Computed values

GGA-PBEsol predicts that ordered CaZn2Al0.5Ga1.5 (C222) has an atomic volume of 18.5 A^3/atom.